First-principles data

Within TASK, an O vacancy near the interface of orthorhombic Hf0.5Zr0.5O2(100) on amorphous SiO2 (0.3 Å into the orthorhombic Hf0.5Zr0.5O2 from interface 1, at a site bonded to 1 Hf + 1 Si + 1 Zr) (remark: one site in one model; the same calculation in HSE06 missed its lab check) is found to have a (+2/0) charge transition level above the VBM of orthorhombic Hf₀.₅Zr₀.₅O₂ of 3.46 eV, a (0/-1) charge transition level above the VBM of orthorhombic Hf₀.₅Zr₀.₅O₂ of 4.62 eV and a (-1/-2) charge transition level above the VBM of orthorhombic Hf₀.₅Zr₀.₅O₂ of 4.49 eV.